DFT results

AgBSe2 in P-1, (-111) facet, outermost layer Ag, subsurface Se, from the bulk band edges
functional: hybrid DFT (HSE06)
EA: 4.00 eV

Cu2ZrTe2S in C2/m, (20-1) facet, outermost layer TeS, subsurface Zr, from the bulk band edges
functional: hybrid DFT (HSE06)
EA: 4.00 eV

BaP8 in P-1, S on P's site, site 2i at 0.1 0.38 0.67
functional: r2SCAN with HSE06 band edges
ZPL (h⁺ capture at q = 0): 0.85 eV
relaxation energy for hole capture in charge state 0: 0.56 eV
avg. phonon energy (h⁺ capture at q = 0): 21 meV
Huang–Rhys factor (lower bound) for hole capture in the 0 charge state: 26.0
ΔE_b (classical, nonradiative hole capture, q = 0): 0.04 eV

SrPdF4 in I4/mcm, (112) facet, outermost layer F, subsurface 2 F
functional: DFT (r2SCAN)
surface relaxation Δz of the outer F atoms (relative to the slab center, outward positive): -0.07 Å

ZnMnCrS4 in Imma, (101) facet, outermost layer Mn, subsurface Zn
functional: DFT (r2SCAN)
WF: 2.88 eV

HfTi2Pd4Sb4 in I-42m, (101) facet, outermost layer a half layer of Sb, subsurface Pd, from the bulk band edges
functional: hybrid DFT (HSE06)
EA: 3.80 eV

La2GaN3 in C2/c, Zr_La center, on the 8f position with (x, y, z) = (0.24, 0.21, 0.85)
functional: r2SCAN with HSE06 band edges
remark: further charges may be stable
(+/0) CTL above the VBM: 2.47 eV
donor ionization energy (+/0): 0.15 eV

SrPtIn2 in Cmcm, In/Pt site exchange, charge: 0
functional: DFT (r2SCAN)
antisite pair formation energy (nearby sites): 1.54 eV

wurtzite AlN in P63mc, Si on Al's site next to Ti on Al's site
functional: DFT (r2SCAN)
remark: at or just beyond a band edge in HSE06
(-/2-) CTL above the VBM: 5.11 eV

Gd3CuO6 in P-1
functional: DFT (r2SCAN)
formation energy: -2.97 eV per atom

MgTlP in R-3m
functional: r2SCAN+rVV10
layer exfoliation energy: 21.4 meV/Å^2
E_exf per atom: 57 meV atom⁻¹
exfoliation energy from a more stable stacking: 22.4 meV/Å^2

La2MoO6 in I41/acd, Pm_La center, in the growth limit that most favours this defect
functional: r2SCAN with HSE06 band edges
remark: further charges may be stable
ΔH_f (E_F = E_VBM + E_g/2): 0.07 eV

La2ZrS5 in Pnma, (011) surface, ending in La over S, from the bulk band edges
functional: DFT (r2SCAN)
VBM depth below vacuum: 4.40 eV

2H-silver cobalt oxide, H_i center
functional: hybrid DFT (HSE06)
(+/0) CTL above the VBM: 2.54 eV
donor ionization energy (+/0): 0.22 eV

Ag2SiTe3 in P21/c, (001) surface, ending in Ag over Te, from the bulk band edges
functional: hybrid DFT (HSE06)
VBM depth below vacuum: 5.11 eV

perovskite YGaO3 in Pnma, (110) facet, outermost layer O, subsurface a half layer of O and Y, from the bulk band edges
functional: hybrid DFT (HSE06)
VBM depth below vacuum: 8.06 eV